First-principles data

Within GGA-PBEsol, Sc2Au2SnGe [No. 115] is found to have a Voigt–Reuss–Hill shear modulus of 47.49 GPa, a VRH-averaged elastic modulus E of 123.7 GPa, an enthalpy of mixing ΔH_mix from the F-43m end members ScAuSn and ScAuGe of 13.24 meV/atom, a Hill-averaged Poisson ratio of 0.303, a longitudinal sound speed in the polycrystalline material of 4.338 km s⁻¹ and a transverse elastic wave velocity in the polycrystal of 2.308 km s⁻¹. A 2D form of 1T-PtSe2 [No. 164] (1 layer) was studied in PET-OMAD-S (machine-learned potential) (remark: doubtful: it includes the strain energy of another functional's geometry), where its enthalpy of formation equals -0.4 eV per atom. Within GGA-PBEsol, SiGeO4 [No. 20] is found to have a length of lattice vector a of 7.076 Å, a unit-cell parameter b of 7.080 Å, a lattice constant c of 7.014 Å, a crystal density of 3.114 g cm⁻³, an avg. NN distance rNN of 1.649 Å and an average distance between Ge and its 4 nearest neighbours of 1.742 Å. Within PBE+D3(BJ), a neutral As-on-Ga antisite (As_Ga) in GaBAs2 [No. 160] (28-atom cell, from the pure elements) (remark: doubtful: it includes the strain energy of another functional's geometry) is found to have an E_f of 1.8 eV. Within r²SCAN+D3(BJ), Te incorporated on the Se sublattice (Te_Se) (site 2 of 3) in W2SSe3 [No. 156] (1 in 12) is found to have a ΔE_sub of 0.9 eV. Pd6Si2Ge [No. 174] was studied in PET-OMAD-S (machine-learned potential), where its transverse elastic wave velocity in the polycrystal equals 2.381 km s⁻¹ and its elastic Debye temperature θD equals 329.8 K. Within GGA-PBE, the hexagonal InN (10-10) surface (12.2 Å film) is found to have a VBM depth below vacuum of 5.0 eV. Within GGA-PBE, the L21 ZrCu2Al (110) surface (8.7 Å film) is found to have a vacuum work function of 4.3 eV. the ReGe2 (100) surface [No. 12] (16.0 Å film) was studied in r²SCAN+D3(BJ), where its vacuum work function equals 4.7 eV. BeCoNiGe [F-43m] was studied in MACE-MPA-0 (machine-learned potential), where its B0 equals 199 GPa. the TiCoNiSi6 (100) surface [No. 107] (5.4 Å film) was studied in r2SCAN meta-GGA, where its vacuum work function equals 4.7 eV. Within r2SCAN meta-GGA, a sheet of Hf3S4Se2 [Cm] (1 layer) is found to have a hole eff. mass (directional harmonic avg.) of 0.234 m₀. Within DFT-LDA, the Rb2SnF6 (10-10) surface [No. 164] (10.7 Å film) is found to have a VBM depth below vacuum of 7.5 eV. GaAlSb2 [Cm] was studied in DFT-LDA, where its calculated VBM–CBM gap equals 0.3 eV. In experiments on Ag (Fm-3m), a = 4.08 Å. Within GGA-PBEsol, Ag [Fm-3m] is found to have a length of lattice vector a of 4.050 Å. Within PET-MAD-S 1.6 (machine-learned potential), PbSnSTe [No. 160] is found to have an enthalpy of formation of -0.5 eV per atom. Within PBE+D3(BJ), the CuPt-ordered In2PAs (11-20) surface (4.2 Å film) is found to have a calculated VBM–CBM gap of 1.7 eV. Al2GaB3P6 [No. 8] was studied in PET-MAD-S 1.6+D3(BJ) (machine-learned potential), where its B0 equals 103 GPa. Within GGA-PBEsol, the NbNiSi (110) surface [No. 216] (9.9 Å film) is found to have an avg. NN distance rNN of 2.373 Å, a slab thickness d between the centres of the outermost atoms of 8.116 Å and a min. internuclear distance of 2.302 Å. nickeline (NiAs) [No. 194] was studied in GGA-PBE, where its electronic density of states near the Fermi level (within about 0.2 eV) equals 0.598 states/eV per atom. Within GGA-PBE, a (110)-oriented film of InP (about 13 Å thick, with As for the outermost P) is found to have a calculated minimum vertical band gap of 0.891 eV. Ga incorporated on the Si sublattice (Ga_Si) in YScSi2O7 [No. 5] (1 in 6) was studied in r²SCAN+D3(BJ), where its net μ_spin per cell equals 1 μ_B and its largest on-site spin moment equals 0.607 μ_B. Within WC, a 2D form of CdMnBrCl3 (remark: doubtful) is found to have a VBM depth below vacuum of 6.2 eV. Within PW91, a neutral Hf vacancy (V_Hf) (next to 2 C and 4 N) in Hf5CN4 [No. 87] (30-atom cell, from the pure elements) (remark: doubtful: it includes the strain energy of another functional's geometry) is found to have an E_f of 3.1 eV.